r²SCAN gives an O atom (neighbours Ga at 1.86 Å (which has 4 O), In at 2.06 Å (4 O), In at 2.18 Å (6 O)) in a-In–Ga–Zn–O with cation ratio In:Ga:Zn = 3:1:1 (pristine, quenched model 5) (remark: not checked against measurements; a learned potential made the glass) an O 1s BE shift (initial state only) vs. mean O BE of the defect-free film of -0.03 eV.